Calculated properties

PBE gives CeRh2As2 (space group P4/nmm) (remark: doubtful) a density of states within about 0.2 eV of the Fermi energy of 1.349 states/eV per atom and a spin polarisation in the vicinity of the Fermi level of 44.35 %.
PBEsol predicts that TlBi (space group Pm-3m) has a density of states within about 0.2 eV of the Fermi energy of 0.554 states/eV per atom and a mean Fermi velocity ⟨v<sub>F</sub>⟩ of 11.50 10⁵ m/s.
rSCAN predicts that AlB2-type zirconium diboride (-2.4% (0001) biaxial strain) has a density of states within about 0.2 eV of the Fermi energy of 0.092 states/eV per atom, an E<sub>strained</sub> − E<sub>unstrained</sub> of 21.83 meV per atom and a mean in-plane normal stress in the tension-positive convention of -14.69 GPa.
PBE gives W<sub>5</sub>Mo<sub>2</sub> (space group I4/mmm) (under biaxial strain of +2.4% in the (001) plane, other dimensions fixed) a density of states within about 0.2 eV of the Fermi energy of 0.531 states/eV per atom, an E<sub>strained</sub> − E<sub>unstrained</sub> of 36.65 meV per atom and a mean in-plane normal stress in the tension-positive convention of 14.66 GPa.
WC+SOC predicts that Ni<sub>3</sub>As (space group P6<sub>3</sub>/mmc) has a density of states within about 0.2 eV of the Fermi energy of 0.905 states/eV per atom.
r2SCAN predicts that an ultrathin sheet of HfSnSe<sub>4</sub> has a density of states within about 0.2 eV of the Fermi energy of 0.148 states/eV per atom.
PBEsol gives rock salt zirconium carbide (space group Fm-3m) a density of states within about 0.2 eV of the Fermi energy of 0.153 states/eV per atom, a mean Fermi velocity ⟨v<sub>F</sub>⟩ of 5.575 10⁵ m/s, a modulus of rigidity (Hill average) of 169.9 GPa, a Young's modulus (Voigt–Reuss–Hill average) of 411.3 GPa, an elastic stiffness constant C<sub>11</sub> of 497.7 GPa and an elastic stiffness constant C<sub>12</sub> of 106.1 GPa. When it is measured, the shear modulus is 172 GPa (single crystal, 298 K, carbon-deficient, C/Zr 0.94-0.89), the Young's modulus is 390 GPa (293 K), the C11 is 472 GPa (rock salt, single crystal) and the C12 is 98.7 GPa (rock salt, single crystal).
LAK predicts that Bi<sub>2</sub>PtSnO<sub>6</sub> (space group R-3) has a density of states within about 0.2 eV of the Fermi energy of 0.289 states/eV per atom.
PBE gives potarite (PdHg) (space group P4/mmm) a density of states within about 0.2 eV of the Fermi energy of 0.282 states/eV per atom and a mean Fermi velocity ⟨v<sub>F</sub>⟩ of 9.360 10⁵ m/s.
PBEsol predicts that Mg<sub>3</sub>CuO<sub>4</sub> (space group Pm-3m) (in the unit cell of Mg<sub>3</sub>CdO<sub>4</sub>) has a density of states within about 0.2 eV of the Fermi energy of 0.192 states/eV per atom, a modulus of rigidity (Hill average) of 62.03 GPa, a Young's modulus (Voigt–Reuss–Hill average) of 151.4 GPa, an elastic stiffness constant C<sub>11</sub> of 128.0 GPa, an elastic stiffness constant C<sub>12</sub> of 71.32 GPa and an elastic stiffness constant C<sub>44</sub> of 104.0 GPa.
rSCAN gives Al<sub>2</sub>Cu (space group C2/m) (+1% (001) biaxial strain) a density of states within about 0.2 eV of the Fermi energy of 0.262 states/eV per atom.
PBEsol gives Co<sub>2</sub>NiCu<sub>2</sub> (space group P3m1) (remark: doubtful) a density of states within about 0.2 eV of the Fermi energy of 0.842 states/eV per atom and a spin polarisation in the vicinity of the Fermi level of -60.37 %.
LDA predicts that beta-brass (CuZn) (space group Pm-3m) has a density of states within about 0.2 eV of the Fermi energy of 0.244 states/eV per atom and a mean Fermi velocity ⟨v<sub>F</sub>⟩ of 13.57 10⁵ m/s.
AM05 predicts that Be (space group Fm-3m) has a density of states within about 0.2 eV of the Fermi energy of 0.088 states/eV per atom.
PBE gives ThCr2Si2-type LaPd<sub>2</sub>As<sub>2</sub> (in the unit cell of SrPd<sub>2</sub>As<sub>2</sub>) a density of states within about 0.2 eV of the Fermi energy of 0.346 states/eV per atom, a Drude plasma energy ħω_p averaged over directions of 4.159 eV, an ab-plane unscreened plasma frequency of 3.725 eV, an intraband plasma frequency ω<sub>p</sub> (E ∥ c) of 4.913 eV, a product of resistivity and electron mean free path, averaged over directions of 18.10 10⁻¹⁶ Ω m² and a basal-plane resistivity scaling figure of merit (ρ<sub>0λ</sub>) of 22.61 10⁻¹⁶ Ω m².
LAK predicts that molybdenum monoarsenide (space group I4<sub>1</sub>md) (in the unit cell of NbAs) has a density of states within about 0.2 eV of the Fermi energy of 0.643 states/eV per atom and a mean Fermi velocity ⟨v<sub>F</sub>⟩ of 3.784 10⁵ m/s.